DFT-r2SCAN run on monoclinic LaMg3Rh [P2_1/m] finished: net moment = 0.00 μB/atom